We ran DFT-HSE06 on Ca vacancy in Ca3AlP3 (space group Pnma) (site 4c at 0.35 0.25 0.0) (remark: further charges may be stable) and found that its (+2/-1) transition level above the valence band is 0.36 eV, its (+2/-1) transition level below the conduction band is 1.20 eV, its (-1/-2) double acceptor level above the valence band is 0.38 eV and its (-1/-2) double acceptor level below the conduction band is 1.18 eV.
When the (11-1) surface of MgGa2F6 (space group C2/c) (terminated by F (out of MgF), with Mg (out of MgF) and 3 F beneath, from the bulk band edges) is calculated with DFT-r2SCAN, the ionization energy is 8.2 eV.
When S on O's site next to a vacancy of Ga in beta-Ga2O3 (space group C2/m) is calculated with DFT-r2SCAN (remark: S_O–v_Ga(+5) may not be converged; S_O–v_Ga can rearrange into a lower defect; S_O(+4) may not be converged; the host may rearrange around S_O(+4); v_Ga(+1) can rearrange into a lower defect; the host may rearrange around v_Ga(+1); v_Ga can rearrange into a lower defect), the E_bind for S_{O}[+4] + V_{Ga}[+1] ⇌ (S_{O}-V_{Ga})[+5] (positive means attraction) is 7.10 eV.
We ran DFT-HSE06 on Ti3SIBr6 (space group P3m1) and found that its calculated E_g (1L) is 2.13 eV.
We ran DFT-HSE06 on the (01-12) surface of AuInO2 (space group R-3m) (O-terminated, with AuIn beneath, from the bulk band edges) and found that its E_vac − E_CBM is 4.5 eV.
We ran DFT-r2SCAN on the (010) surface of orthorhombic Ti3Sn (Ti-terminated, with Sn beneath) and found that its isotropic part of the surface stress tensor (positive for tension) is 1.0 N/m.
We ran r²SCAN with HSE06 band edges on an O vacancy (V_{O}) in CaSc2O4 (space group Fd-3m) (growth conditions most conducive to defect formation) (remark: further charges may be stable) and found that its ΔH_f (E_F = E_VBM + E_g/2) is -1.01 eV.
We ran DFT-r2SCAN on Pb2ZrTiO6 (space group R3m) and found that its ΔE_f is -2.6 eV/atom.
We ran DFT-r2SCAN on the dilute limit of Si doping in famatinite-type Cu3AsSe4 (remark: it replaces As; with a chemical potential of -0.28 eV for the replaced atom) and found that its enthalpy of solution from the pure element is -1.71 eV.
We ran DFT-r2SCAN on the Al_Fe–Fe_Al double antisite in Fe2AlB2 (space group Cmmm) (charge: 0) and found that its defect formation energy E_form of a closely spaced antisite pair is 1.98 eV.
When substitutional O on the N site paired with substitutional Zr on the Al site (O_{N}–Zr_{Al}) in 2H-AlN is calculated with DFT-HSE06 (remark: shallow levels aren't counted), the most positive stable charge state is 2 e and the minimum stable defect charge q is -2 e.
When substitutional F on the Se site (F_{Se}) in Cu2CdSiSe3S (space group Cm) (under growth conditions most conducive to the defect, on the 2a site at (0.64, 0, 0.22)) is calculated with r²SCAN with HSE06 band edges, the ΔE_f(q = +1) with the Fermi energy at the VBM is 0.57 eV, the ΔE_f(q = 0) with the Fermi energy at the VBM is 2.17 eV and the ΔE_f(q = -1) with the Fermi energy at the VBM is 3.96 eV.
We ran DFT-HSE06 on Ru hopping between interstitial positions in bixbyite Sc2O3 (space group Ia-3) (q = +2) (remark: At the highest saddle the closed shell isn't the lowest electronic state; If the spin changes on the way, to 2 unpaired electrons, the barrier in r2SCAN could be as low as 3.01 eV; If the spin changes on the way, to 2 unpaired electrons, the barrier in HSE06 could be as low as 3.08 eV) and found that its migration barrier in all three dimensions is 3.71 eV.
When the (10-2) surface of BaMnFeF7 (space group P21/c) (F-terminated, with F, F and F beneath, from the bulk band edges) is calculated with DFT-HSE06, the E_vac − E_CBM is 4.3 eV.
We ran DFT-r2SCAN on the (101) surface of PrNi2Ge2 (space group I4/mmm) (ending in Pr over Ni) and found that its work function φ is 2.2 eV.
We ran r²SCAN+rVV10 on a random mixed crystal of Zn0.114Mg0.886Te (space group P63mc) and found that its mixing enthalpy ΔH_mix is 6.1 meV per atom, its enthalpic interaction parameter is 0.121 eV per shared site, its ρ is 3.97 g/cm³ and its excess volume over the linear Vegard interpolation between end members is 0.0 %.
We ran DFT-r2SCAN on the (100) surface of Hf2Pd2InSb (space group I-42d) (terminated by half a layer of Pd, with Hf2InSb beneath) and found that its work function φ is 3.8 eV.
When Bi2IrS4Br (space group C2/m) is calculated with r²SCAN+rVV10, the monolayer electron affinity is 4.16 eV, the vertical distance between the top and bottom atoms of a layer is 2.87 angstrom, the interlayer spacing in the crystal is 4.50 angstrom and the shortest interatomic distance between layers is 3.12 angstrom.
We ran DFT-r2SCAN on the dilute limit of Hf doping in TiW7 (space group Im-3m) (remark: it replaces Ti; with a chemical potential of -0.34 eV for the replaced atom) and found that its enthalpy of solution from the pure element is 0.29 eV.
We ran DFT-r2SCAN on Mn3InC (space group Pm-3m) and found that its ΔE_f is -0.1 eV/atom.
We ran r²SCAN+rVV10 with HSE06 band edges on AgScP2Se6 (space group P-31c) and found that its p-type doping limit above the VBM is -0.07 eV.
When O vacancy in Bi12SnO20 (space group I23) (site 8c at 0.19 0.19 0.19) is calculated with DFT-HSE06 (remark: further charges may be stable), the (+2/0) transition level above the valence band is 2.50 eV and the (+2/0) transition level below the conduction band is 1.01 eV.
We ran r²SCAN with HSE06 band edges on SrAu2O4 (space group I41/a) and found that its p-type doping limit above the VBM is -0.98 eV and its n-type Fermi-level limit below the conduction band edge is -0.19 eV.
When a H interstitial defect (H_{i}) in Sn2P2Se6 (space group P21/c) (growth conditions most conducive to defect formation) is calculated with r²SCAN+rVV10 with HSE06 band edges (remark: further charges may be stable), the ΔH_f (E_F = E_VBM + E_g/2) is 1.39 eV.
We ran DD-RSH-CAM on a Te vacancy (V_{Te}) in InSiTe3 (space group C2/m) (4i position, fractional coordinates 0.25, 0, 0.26) (remark: further charges may be stable) and found that its (+2/0) transition level above the valence band is 0.42 eV and its (+2/0) transition level below the conduction band is 0.80 eV.
When the (010) surface of SrMg2Au (space group Cmcm) (Sr-terminated, with 2 Mg beneath) is calculated with DFT-r2SCAN, the vertical relaxation of surface strontium (negative towards the centre of the slab) is -0.06 angstrom.
When the (010) surface of ordered AgTe0.5S1.5 (space group Cc) (S-terminated, with Ag beneath, from the bulk band edges) is calculated with DFT-HSE06, the ionization energy is 6.5 eV.
When interstitial Tm in Tm6UO12 (space group R-3) (in the growth that favours it most) is calculated with r²SCAN with HSE06 band edges (remark: further charges may be stable), the ΔE_f(q = +3) with the Fermi energy at the VBM is -4.31 eV and the ΔE_f(q = +2) with the Fermi energy at the VBM is -2.21 eV.
We ran DFT-r2SCAN on the (010) surface of C49 HfSi2 (Si-terminated, with Hf beneath) and found that its γ_surf is 1.8 J/m².
We ran DFT-HSE06 on the (110) surface of Hg2CdSeS2 (space group Cmc21) (Hg2S2-terminated, with HgCdSeS beneath, from the bulk band edges) and found that its E_vac − E_CBM is 4.7 eV.
When the (211) surface of filled skutterudite LaFe4P12 (P-terminated, with LaFe (out of LaFe2) and P beneath and, on the other side, terminated by Fe (out of LaFe2), with P beneath) is calculated with DFT-r2SCAN, the average surface formation energy is 1.75 J/m² and the average isotropic surface stress (positive = tensile) is -0.1 N/m.
When a random mixed crystal of Cu0.062Mg0.938O (space group Fm-3m) is calculated with DFT-r2SCAN, the mixing enthalpy ΔH_mix is 7.1 meV per atom, the enthalpic interaction parameter is 0.243 eV per shared site, the ρ is 3.81 g/cm³ and the excess volume over the linear Vegard interpolation between end members is 0.2 %.